[PET-OMat-S (machine-learned potential)] Al₃InGa₂N₆ (space group P1), Fe at the Al position (site 2 of 3), sublattice concentration 1/9: substitution energy E_sub = 4.02 eV
[DFT (LDA)] Ga6N5P (space group P3m1) (remark: doubtful: it includes the strain energy of another functional's geometry): ΔH_f = -0.52 eV atom⁻¹